Calculated properties

HfZrPt2Se4Te4 (space group C2/m) by vdW-DF2 → volume 29 Å³ per atom
O3 Pb1 Zr1 (space group R-3) by DFT (PBEsol) (remark: doubtful) → lattice thermal conductivity along the c axis at 300 K 1.054 W/(m K); vs lab value: O3 Pb1 Zr1 (Pbam): thermal conductivity 0.0136 W/(cm K) (ceramic, 345.2 K, 74.5% dense, measured in vacuum)
ordered MgS0.25Te0.75 (space group R3m) by MACE-MPA-0 (machine-learned potential) → formation energy -1.0 eV per atom
F3 Li1 (space group R-3m) by PET-MAD-S 1.6 (machine-learned potential) → volume 11 Å³ per atom
Ga1 Nb1 O4 (space group I-4) by TASK (remark: doubtful) → electron effective mass 4.27 electron masses
K1 S3 Sn1 (space group P-1), -1.5% biaxial strain in the (001) plane by DFT (r2SCAN) → longest distance from S to its first shell of neighbours 2.578 Å, strain normal to the (001) plane 1.588 %
As1 Br1 Se1 (space group P21/m) by r²SCAN+D3(BJ) → lowest optical phonon at the zone centre (negative if imaginary) 44.99 cm⁻¹
Ag2 K1 O3 P1 S1 (space group Cm) by SevenNet-l3i5 (machine-learned potential) (remark: without LO-TO splitting) → highest zone-center phonon 1044 cm⁻¹
C1 Zn2 (space group P63/mmc) by LAK → density of states within about 0.2 eV of the Fermi level 0.325 states/eV per atom
In2 Sb1 (space group P63/mmc) by rVV10 → volume 29 Å³ per atom
At1 P1 Zn2 (space group I-42d) by DFT (PBEsol) → volume 26 Å³ per atom
L21 TiCu2Al by DFT (PBEsol) → lowest optical phonon at the zone centre (negative if imaginary) 142.6 cm⁻¹, electron-phonon coupling constant λ 0.282, electrons' mean free path at 300 K 7.050 nm
Pb1 S4 Te2 Zn5 (space group Cm), on the lattice of HgZn5S4Te2 by DD-r²SCANH+SOC → calculated band gap 2.3 eV
Cl3 Cs2 F1 H2 (space group Fmm2), -2.4% uniaxial strain along [100] by DFT (r2SCAN) (remark: without LO-TO splitting) → highest zone-center phonon 2828 cm⁻¹
Al1 N3 Sc2 (space group I4/mmm), +2.25% uniaxial strain along [001] by SCAN → calculated band gap 0.7 eV
Be1 Li1 O4 V1 (space group I-4), +2.25% biaxial strain in the (100) plane, other dimensions held by optB88-vdW → energy relative to the unstrained cell 4.004 meV/atom, mean in-plane stress, positive in tension 3.179 GPa